LDA predicts that Cu2InMg3 in #123 has an electronic DOS in a window of about ±0.2 eV centered on the Fermi energy of 0.295 states/eV per atom.
r²SCAN predicts that CSc6Sn2 in #225 has an electronic DOS in a window of about ±0.2 eV centered on the Fermi energy of 1.039 states/eV per atom, an isotropic shear modulus μ (Hill approximation) of 47.71 GPa, a polycrystalline Young's modulus (Hill) of 119.6 GPa, an elastic constant C11 of 124.2 GPa, an elastic constant C12 of 59.36 GPa and an elastic constant C44 of 61.81 GPa.
GGA-PBEsol gives ordered In0.5Al0.5Si in #123 an electronic DOS in a window of about ±0.2 eV centered on the Fermi energy of 0.456 states/eV per atom, a Fermi velocity averaged over the Fermi surface of 9.804 10⁵ m/s, an isotropic shear modulus μ (Hill approximation) of 8.74 GPa, a polycrystalline Young's modulus (Hill) of 25.00 GPa, an elastic constant C11 of 77.91 GPa and an elastic constant C12 of 70.14 GPa.
vdW-DF2 gives HfS4Se2V2 in #164 an electronic DOS in a window of about ±0.2 eV centered on the Fermi energy of 0.472 states/eV per atom, a spin polarization ratio near the Fermi energy of 89.80 % and a largest atomic spin magnetic moment of 1.201 Bohr magnetons.